an interstitial O2 molecule in 4:1:1 amorphous In-Ga-Zn oxide (ratio In:Ga:Zn) was studied in r2SCAN meta-GGA (remark: a learned potential made the glass; not checked against measurements; it may sooner change its charge at most sites; a lower hop is often missed; one hop doesn't show how mobile it is; the sites that gave a value needn't be typical), where its standard deviation over sites beside voids of the lowest single-hop barrier (charge 0, O2 moves to another place) equals 0.88 eV.

an interstitial N2 molecule in amorphous In-Ga-Zn oxide (In:Ga:Zn = 1:4:1) was studied in HISS (remark: a learned potential made the glass; not checked against measurements; a lower hop is often missed; one hop doesn't show how mobile it is; the sites that gave a value needn't be typical), where its standard deviation over sites beside voids of the lowest single-hop barrier (charge 0, N2 moves to another place) equals 0.86 eV.

a single N2 molecule in an interstitial position in amorphous Ga2O3 was studied in HISS (remark: a learned potential made the glass; not checked against measurements; a lower hop is often missed; one hop doesn't show how mobile it is), where its standard deviation over sites beside voids of the lowest single-hop barrier (charge 0, N2 moves to another place) equals 0.75 eV.

Within HSE06 hybrid DFT, an interstitially incorporated N2 molecule in underdense amorphous InGaZnO4 (density 5.24 g cm⁻³) (remark: a learned potential made the glass; not checked against measurements; a lower hop is often missed; one hop doesn't show how mobile it is; the sites that gave a value needn't be typical) is found to have a standard deviation over sites beside voids of the lowest single-hop barrier (charge 0, N2 moves to another place) of 1.39 eV.